First-principles data

Q: What does TASK give for interstitial H near the interface of SiO2 on Si0.75Ge0.25(110) strained to Si (0.3 Å into the Si0.75Ge0.25 from interface 1, bonded to 2 Si at charge +1, bonded to 1 Si at charge -1) (remark: one site in one model; the same calculation in HSE06 missed its lab check)?
A: The thermodynamic charge-state transition energy (+1/-1) from the valence band top of Si₀.₇₅Ge₀.₂₅ is 0.32 eV.